DFT results

GaAl4BAs6 (Cm) / DFT-PBE / GaAl5As6–GaB5As6 mixing energy (Cm endmembers as reference) 70.78 meV per atom